Calculated properties

Task: estimate the r²SCAN result for Sr2CaPt6PdB2 (C2/m).
Answer: near-Fermi-level density of states (DOS, window half-width ≈ 0.4 eV) 0.225 states/eV per atom